First-principles data

hybrid DFT (HSE06) predicts that a neutral carbon vacancy defect (Va_C) (next to 3 Ti and 3 V) in WTi2VC4 in R-3m (supercell size: 32 atoms, reference: pure elements) (remark: doubtful: it includes the strain energy of another functional's geometry) has a formation energy of 0.45 eV.
DFT (LDA) gives a neutral N vacancy (site 4 of 4) in Al3GaN4 in P3m1 (32-atom cell, from the pure elements) (remark: doubtful: it includes the strain energy of another functional's geometry) a formation energy of 6.16 eV.